First-principles data

Formula  Symmetry  Case  Method  Remark  Substitution energy [eV]
Al3GaIn2As6  P1  Ge_Ga, site fraction 1/4  GGA-PBEsol  doubtful  1.2